At the r2SCAN level, an isolated [001] wire in vacuum, 0.58 nm in diameter, of orthorhombic HfSi2 [Cmcm, No. 63] (6 atoms/cell, cell formula Hf2Si4, competing magnetic solution, m_max = 0.4 μ_B, Σm_i = 0.8 μ_B) (remark: not checked against measurements; its moments are unsure; another spin state competes) shows a ballistic conductance per cross-sectional area (300 K, current along the wire) of 0.685 ×10¹⁵ S/m².